compound, space group, case, theory, remark, a_iso(²⁷Al) [MHz], ²⁷Al dipolar hyperfine coupling b (A_∥ = a_iso + 2b) [MHz]
wurtzite AlN, P63mc, "Sc on Al's site next to a vacancy of Al, charge -2, spin 1/2, about C1 symmetry, nucleus: Al with 4 N at 1.88 to 1.90 Å, 4.6 Å from the atom with the most spin", PBEsol on HSE06 geometries, the isotropic part lacks core polarization, 5.95, 1.15
α-alumina, -, "substitutional Ta impurity at the Al site (Ta(Al)), charge 0, spin 1, about C3 symmetry, nucleus: Al with 6 O at 1.84 to 2.00 Å, 3.5 Å from the atom with the most spin, mean of 3 alike", PBEsol on HSE06 geometries, the isotropic part lacks core polarization, 12.4, 0.81